Q: What does GGA-PBEsol give for TiO2 in P6222 (remark: doubtful)?
A: The directional harmonic mean hole mass ⟨1/m_h*⟩⁻¹ is 1.652 mₑ.
Experiment gives TiO2 (anatase, I41/amd) a hole mass of 0.8 m_e (298 K).